{"formula": "monoclinic HfO2", "sg": "P2_1/c, no. 14", "case": "S-C pair (S(O)–C(O)), charge -1, spin 1/2, on the O site with 4 Hf at a mean 2.20 Å and the O site with 3 Hf at a mean 2.08 Å, about C1 symmetry, nucleus: S with 4 Hf at 2.37 to 3.02 Å, 1 C at 2.39 Å and 1 O at 2.70 Å, part of the defect, 2.39 Å from the atom with the most spin", "xc": "r²SCAN on HSE06 geometries", "remark": "this charge is never the stable one; the sign means little, as η is near 1", "quadrupole coupling eQVzz/h of ³³S [MHz]": 11.8}
{"formula": "2H-AlN", "case": "S-Mg pair (S(N)–Mg(Al)), charge +1, spin 1/2, about Cs symmetry, nucleus: S with 3 Al at 2.19 to 2.22 Å and 1 Mg at 2.35 Å, part of the defect, 3.16 Å from the atom with the most spin", "xc": "HSE06", "remark": "the sign means little, as η is near 1", "quadrupole coupling eQVzz/h of ³³S [MHz]": -3.76, "field-gradient asymmetry η": 0.98}